cubic lead polonide(001) slab (space group Fm-3m), 6.6 Å film | HSE | calculated Eg^dir 1.304 eV